DFT results

Calculations on Cl substituting for Mo at the (103)[010] symmetric tilt grain boundary in C11b MoSi2 (one solute atom per 0.99 nm²) with DFT-PBEsol (remark: not checked against measurements) yield a segregation energy from a substitutional site in bulk MoSi2 (negative if bound) (most stable site) of -0.96 eV.